Task: estimate the DFT (r2SCAN) result for C on O's site next to Ga on Al's site in α-Al2O3 (R-3c) (charge +2) (remark: such values missed their lab check).
Answer: O 1s initial-state CLS (binding-energy scale, perfect-crystal reference) of one atom at a distance of 2.7 Å from the defect centre 1.03 eV, initial-state O 1s ΔBE referenced to the defect-free host (1 atom, distance to defect center 3.2 Å, algebraic minimum over 2 nonequivalent sites at that distance) 0.81 eV, initial-state O 1s core-level shift (CLS, binding-energy scale) from pristine bulk for one atom in the shell 3.2 Å from the defect center, higher in value of the shell's 2 site classes 1.15 eV, O 1s initial-state CLS (binding-energy scale, perfect-crystal reference) of one atom at a distance of 3.3 Å from the defect centre 0.63 eV, O 1s initial-state CLS (binding-energy scale, perfect-crystal reference) of one atom at a distance of 4.1 Å from the defect centre 1.03 eV and O 1s initial-state CLS (binding-energy scale, perfect-crystal reference) of one atom at a distance of 4.4 Å from the defect centre 1.04 eV

Task: estimate the DFT (r2SCAN) result for a vacant O site next to Sc at the Ce position in ceria (ceric oxide) (charge state +1) (remark: such values missed their lab check).
Answer: initial-state O 1s core-level shift (CLS) in binding energy vs. pristine bulk, mean over 2 atoms 1.9 Å from the defect centre -0.09 eV, O 1s initial-state CLS (binding-energy scale, perfect-crystal reference) of one atom at a distance of 2.0 Å from the defect centre -0.07 eV, initial-state O 1s core-level shift (CLS) in binding energy vs. pristine bulk, mean over 3 atoms 2.9 Å from the defect centre -0.06 eV, initial-state O 1s ΔBE referenced to the defect-free host (1 atom, distance to defect center 3.4 Å, algebraic minimum over 2 nonequivalent sites at that distance) -0.07 eV, oxygen 1s initial-state chemical shift in binding energy, referenced to the perfect lattice and averaged over the 3 atoms in the higher-valued of 2 distinct sets lying 3.4 Å from the centre of the defect 0.15 eV and initial-state O 1s core-level shift (CLS) in binding energy vs. pristine bulk, mean over 3 atoms 4.4 Å from the defect centre 0.19 eV

Task: estimate the DFT (r2SCAN) result for N at the O position next to Ba at the Hf position in monoclinic hafnium(IV) oxide (charge state +3, at the O site coordinated by 3 Hf at 2.04–2.14 Å) (remark: such values missed their lab check).
Answer: O 1s initial-state CLS (binding-energy scale, perfect-crystal reference) of one atom at a distance of 1.7 Å from the defect centre 4.60 eV, O 1s initial-state CLS (binding-energy scale, perfect-crystal reference) of one atom at a distance of 1.8 Å from the defect centre 4.64 eV, initial-state O 1s ΔBE referenced to the defect-free host (1 atom, distance to defect center 2.9 Å, algebraic minimum over 2 nonequivalent sites at that distance) 0.19 eV, initial-state O 1s core-level shift (CLS, binding-energy scale) from pristine bulk for one atom in the shell 2.9 Å from the defect center, higher in value of the shell's 2 site classes 1.11 eV, O 1s initial-state CLS (binding-energy scale, perfect-crystal reference) of one atom at a distance of 3.0 Å from the defect centre 0.26 eV and initial-state O 1s ΔBE referenced to the defect-free host (1 atom, distance to defect center 3.2 Å, algebraic minimum over 2 nonequivalent sites at that distance) 0.17 eV

Q: What does DFT (r2SCAN) give for F on O's site next to F on O's site in cubic Sc2O3 (Ia-3) (charge 0) (remark: such values missed their lab check)?
A: The O 1s initial-state CLS (binding-energy scale, perfect-crystal reference) of one atom at a distance of 4.1 Å from the defect centre is 0.02 eV and the O 1s initial-state CLS (binding-energy scale, perfect-crystal reference) of one atom at a distance of 4.5 Å from the defect centre is 0.19 eV.

Q: What does DFT (r2SCAN) give for Sn at the Ga position next to Ca at the Ga position in beta-gallium sesquioxide (C2/m, monoclinic) (charge state 0, at the Ga site coordinated by 6 O at 1.94–2.07 Å) (remark: such values missed their lab check)?
A: The O 1s BE shift vs. the defect-free crystal in the initial-state approximation (single atom 3.4 Å from the defect centre, 3rd highest in value of 3 environments at this distance) is -0.92 eV, the initial-state O 1s core-level binding energy shift relative to the pristine crystal for an atom 3.4 Å from the defect center (2nd highest value among 3 inequivalent site types at that distance) is -0.82 eV and the initial-state O 1s BE shift vs. pristine bulk (one atom at 3.4 Å from the defect center, highest-valued of 3 distinct environments there) is 0.40 eV.

Q: What does DFT (r2SCAN) give for Zr at the Y position next to Zr at the Y position in cubic yttrium sesquioxide (charge state 0, at the Y site coordinated by 6 O at 2.25–2.33 Å) (remark: such values missed their lab check)?
A: The O 1s initial-state CLS (binding-energy scale, perfect-crystal reference) of one atom at a distance of 1.3 Å from the defect centre is 0.52 eV, the O 1s initial-state CLS (binding-energy scale, perfect-crystal reference) of one atom at a distance of 2.6 Å from the defect centre is 0.29 eV, the initial-state O 1s core-level shift (CLS) in binding energy vs. pristine bulk, mean over 2 atoms 2.8 Å from the defect centre is 0.29 eV, the initial-state O 1s ΔBE referenced to the defect-free host (1 atom, distance to defect center 2.9 Å, algebraic minimum over 2 nonequivalent sites at that distance) is 0.20 eV, the oxygen 1s initial-state chemical shift in binding energy, referenced to the perfect lattice and averaged over the 2 atoms in the higher-valued of 2 distinct sets lying 2.9 Å from the centre of the defect is 0.32 eV and the O 1s initial-state CLS (binding-energy scale, perfect-crystal reference) of one atom at a distance of 3.3 Å from the defect centre is 0.14 eV.

Q: What does DFT (r2SCAN) give for Y at the La position next to N at the O position in hexagonal lanthanum sesquioxide (P-3m1, trigonal) (net charge -1, on the oxygen lattice site with 6 O–La bonds of 2.73 Å) (remark: such values missed their lab check)?
A: The O 1s initial-state CLS (binding-energy scale, perfect-crystal reference) of one atom at a distance of 5.1 Å from the defect centre is -0.18 eV.

Task: estimate the DFT (r2SCAN) result for the H interstitial next to F at the O position in tetragonal tin(II) oxide (charge state +2) (remark: such values missed their lab check).
Answer: O 1s initial-state CLS (binding-energy scale, perfect-crystal reference) of one atom at a distance of 4.3 Å from the defect centre 0.44 eV

Q: What does DFT (r2SCAN) give for Y at the Zr position next to F at the O position in zircon-type ZrSiO4 (charge state 0) (remark: such values missed their lab check)?
A: The O 1s initial-state CLS (binding-energy scale, perfect-crystal reference) of one atom at a distance of 2.3 Å from the defect centre is -0.16 eV, the initial-state O 1s core-level shift (CLS) in binding energy vs. pristine bulk, mean over 2 atoms 2.4 Å from the defect centre is -0.33 eV, the initial-state O 1s core-level shift (CLS) in binding energy vs. pristine bulk, mean over 2 atoms 2.5 Å from the defect centre is -0.45 eV, the Si 2p initial-state CLS (binding-energy scale, perfect-crystal reference) of one atom at a distance of 2.8 Å from the defect centre is 0.84 eV, the O 1s initial-state CLS (binding-energy scale, perfect-crystal reference) of one atom at a distance of 3.2 Å from the defect centre is -0.33 eV and the initial-state O 1s ΔBE referenced to the defect-free host (1 atom, distance to defect center 3.3 Å, algebraic minimum over 2 nonequivalent sites at that distance) is -0.36 eV.

Q: What does DFT (r2SCAN) give for Sr on La's site next to interstitial H in rhombohedral LaAlO3 (R-3c) (charge 0) (remark: such values missed their lab check)?
A: The O 1s initial-state CLS (binding-energy scale, perfect-crystal reference) of one atom at a distance of 1.8 Å from the defect centre is 1.78 eV, the O 1s initial-state CLS (binding-energy scale, perfect-crystal reference) of one atom at a distance of 1.9 Å from the defect centre is 0.14 eV, the O 1s initial-state CLS (binding-energy scale, perfect-crystal reference) of one atom at a distance of 2.3 Å from the defect centre is -0.10 eV, the O 1s initial-state CLS (binding-energy scale, perfect-crystal reference) of one atom at a distance of 2.6 Å from the defect centre is -0.02 eV, the O 1s initial-state CLS (binding-energy scale, perfect-crystal reference) of one atom at a distance of 2.9 Å from the defect centre is -0.18 eV and the O 1s initial-state CLS (binding-energy scale, perfect-crystal reference) of one atom at a distance of 3.1 Å from the defect centre is -0.12 eV.

Q: What does DFT (r2SCAN) give for Y at the Hf position next to F at the O position in hafnium zirconate (Pc, monoclinic) (0 charge state, polar o-phase, Hf and Zr ordered on alternate (001) planes, O site with O–Hf = 2.04–2.13 Å (×2) and O–Zr = 2.17 Å (×1)) (remark: such values missed their lab check)?
A: The O 1s initial-state CLS (binding-energy scale, perfect-crystal reference) of one atom at a distance of 4.8 Å from the defect centre is 0.19 eV and the O 1s initial-state CLS (binding-energy scale, perfect-crystal reference) of one atom at a distance of 4.9 Å from the defect centre is 0.19 eV.

Q: What does DFT (r2SCAN) give for Mo at the In position next to Mg at the In position in bixbyite diindium trioxide (charge state +2, on the In site with 6 O neighbors at 2.18 Å and the In site with 6 O neighbors at 2.13–2.23 Å) (remark: such values missed their lab check)?
A: The O 1s initial-state CLS (binding-energy scale, perfect-crystal reference) of one atom at a distance of 1.3 Å from the defect centre is 0.90 eV, the O 1s initial-state CLS (binding-energy scale, perfect-crystal reference) of one atom at a distance of 1.4 Å from the defect centre is 1.89 eV, the O 1s initial-state CLS (binding-energy scale, perfect-crystal reference) of one atom at a distance of 2.5 Å from the defect centre is 0.31 eV, the initial-state O 1s ΔBE referenced to the defect-free host (1 atom, distance to defect center 2.7 Å, algebraic minimum over 2 nonequivalent sites at that distance) is 0.24 eV, the initial-state O 1s core-level shift (CLS, binding-energy scale) from pristine bulk for one atom in the shell 2.7 Å from the defect center, higher in value of the shell's 2 site classes is 1.76 eV and the O 1s initial-state CLS (binding-energy scale, perfect-crystal reference) of one atom at a distance of 2.8 Å from the defect centre is 1.04 eV.